DFT results

| Compound | Symmetry | Case | Theory | Result |
|---|---|---|---|---|
| YScTe3Se | P-1 | temperature: 600, bands: hse06, carriers: electrons, doping: 19 | AMSET without the carriers' screening of phonons (r2SCAN's bands fitted to HSE06's, with spin-orbit coupling) | AMSET thermopower at n = 10¹⁹ cm⁻³ and T = 600 K -404 μV/K; peak n-type thermoelectric power factor S²σ at 600 K from AMSET 23.4 μW/(cm K²); (S²σ)_max along the best-performing axis (n-type, T = 600 K, AMSET) 69.7 μW/(cm K²); n-type power factor anisotropy at 600 K (AMSET, best-axis peak over worst-axis value at the same doping) 444.1; peak n-type ZT at 600 K with an assumed lattice thermal conductivity 0.90 |
| rhombohedral YAgMgTe₃ | R3m, no. 160 | temperature: 600, bands: hse06, carriers: electrons, doping: 19 | AMSET without the carriers' screening of phonons (r2SCAN's bands fitted to HSE06's, with spin-orbit coupling) | AMSET thermopower at n = 10¹⁹ cm⁻³ and T = 600 K -493 μV/K; peak n-type thermoelectric power factor S²σ at 600 K from AMSET 17.3 μW/(cm K²); (S²σ)_max along the best-performing axis (n-type, T = 600 K, AMSET) 25.9 μW/(cm K²); n-type power factor anisotropy at 600 K (AMSET, best-axis peak over worst-axis value at the same doping) 115.1; peak n-type ZT at 600 K with an assumed lattice thermal conductivity 0.72 |
| orthorhombic Na₂AuAs | Cmcm, no. 63 | temperature: 600, bands: hse06, carriers: electrons, doping: 19 | AMSET without the carriers' screening of phonons (r2SCAN's bands fitted to HSE06's, with spin-orbit coupling) | AMSET thermopower at n = 10¹⁹ cm⁻³ and T = 600 K -290 μV/K; peak n-type thermoelectric power factor S²σ at 600 K from AMSET 20.2 μW/(cm K²); (S²σ)_max along the best-performing axis (n-type, T = 600 K, AMSET) 48.2 μW/(cm K²); n-type power factor anisotropy at 600 K (AMSET, best-axis peak over worst-axis value at the same doping) 8.0; peak n-type ZT at 600 K with an assumed lattice thermal conductivity 0.74 |
| PbSn2GeTe4 | Pm | - | AMSET without the carriers' screening of phonons (r2SCAN's bands fitted to HSE06's, with spin-orbit coupling) | AMSET thermopower at n = 10¹⁹ cm⁻³ and T = 600 K -296 μV/K; 1/τ_POP (electrons, pure crystal, 600 K) 68.5 per ps; fraction of electron scattering due to polar phonons in the pure crystal at 600 K 77 % |
| PbSnS2 | Pmc21 | temperature: 600, bands: hse06, carriers: electrons, doping: 19 | AMSET without the carriers' screening of phonons (r2SCAN's bands fitted to HSE06's, with spin-orbit coupling) | AMSET thermopower at n = 10¹⁹ cm⁻³ and T = 600 K -224 μV/K; peak n-type thermoelectric power factor S²σ at 600 K from AMSET 5.9 μW/(cm K²); (S²σ)_max along the best-performing axis (n-type, T = 600 K, AMSET) 13.7 μW/(cm K²); n-type power factor anisotropy at 600 K (AMSET, best-axis peak over worst-axis value at the same doping) 4.8; peak n-type ZT at 600 K with an assumed lattice thermal conductivity 0.25 |
| monoclinic KNa₃InGa₃BiSb₁₅ | Pm, no. 6 | - | AMSET without the carriers' screening of phonons (r2SCAN's bands fitted to HSE06's, with spin-orbit coupling) | AMSET thermopower at n = 10¹⁹ cm⁻³ and T = 600 K -359 μV/K; 1/τ_POP (electrons, pure crystal, 600 K) 55.7 per ps; fraction of electron scattering due to polar phonons in the pure crystal at 600 K 78 %; electrical conductivity at an electron concentration of 10¹⁹ cm⁻³ and 600 K (AMSET) 83 S/cm |
| cubic silver bismuth selenide | Fd3̄m, no. 227 | temperature: 600, bands: hse06, carriers: electrons, doping: 19 | AMSET without the carriers' screening of phonons (r2SCAN's bands fitted to HSE06's, with spin-orbit coupling) | AMSET thermopower at n = 10¹⁹ cm⁻³ and T = 600 K -378 μV/K; peak n-type thermoelectric power factor S²σ at 600 K from AMSET 26.1 μW/(cm K²); (S²σ)_max along the best-performing axis (n-type, T = 600 K, AMSET) 26.1 μW/(cm K²); n-type power factor anisotropy at 600 K (AMSET, best-axis peak over worst-axis value at the same doping) 1.0; peak n-type ZT at 600 K with an assumed lattice thermal conductivity 0.86 |
| As2Te2Se | P21/c | temperature: 600, bands: hse06, carriers: electrons, doping: 19 | AMSET without the carriers' screening of phonons (r2SCAN's bands fitted to HSE06's, with spin-orbit coupling) | AMSET thermopower at n = 10¹⁹ cm⁻³ and T = 600 K -397 μV/K; peak n-type thermoelectric power factor S²σ at 600 K from AMSET 26.0 μW/(cm K²); (S²σ)_max along the best-performing axis (n-type, T = 600 K, AMSET) 33.4 μW/(cm K²); n-type power factor anisotropy at 600 K (AMSET, best-axis peak over worst-axis value at the same doping) 1.8; peak n-type ZT at 600 K with an assumed lattice thermal conductivity 1.04 |